Simulation summary

compound  system  theory  remark  O 1s core-level binding energy (CLBE, from the surface's pre-adsorption vacuum level, aligned to one measured peak) [eV]  O 1s relative binding energy (substrate line set to zero) [eV]
α-cristobalite SiO2(101) with 4.9 single silanols per nm²  O atom (in C13H17HfO4; bonded to C and O; one of 2 alike) of the adsorbed product of the step O-Hf(MeCp)2(OMe)* + O3 → O-Hf(MeCp)(OMe)(MeCpO3)* (earlier: Hf(MeCp)2Me(OMe) binds at O-H and loses Me as CH4), coverage 0.61 per nm²  HSE06 ΔSCF on r²SCAN+rVV10 geometries  its lab check passed, but had no case like this; the product may have lower forms; less sure, as electrons probably drifted into a level that the hole pulls down  539.14  1.19
OH-terminated amorphous Al₂O₃ (7.2 OH nm⁻²)  surface O atom (bonded to H and 2 Al; donating an H bond to O; 3.1 Å below the adsorbate-free surface's top heavy atom) beside intact adsorbed NH, adsorbate coverage of 0.90 per nm²  PBEsol ΔSCF on r²SCAN+rVV10 geometries  one small patch, and a learned potential made the glass; the surface is metastable, as it has a lower form; at best metastable, as a reacted form is lower; a bond of the surface opens  537.01  0.97
HfO₂(-111) (monoclinic, hydroxylated, 2.3 terminal OH nm⁻² + 2.3 bridging OH nm⁻²)  surface O atom (bonded to Hf, and to Hf of the adsorbate; accepting an H bond from O; level with the adsorbate-free surface's top heavy atom) beside the adsorbed product of the step O-Hf(NEt2)3* + H2O → O-Hf(NEt2)2(OH)* + HNEt2 (earlier: Hf(NEt2)4 binds at O-H and loses NEt2 as HNEt2), adsorbate coverage of 0.76 per nm²  HSE06 ΔSCF on r²SCAN+rVV10 geometries  its lab check passed, but had no case like this; the product may have lower forms  534.93  -0.26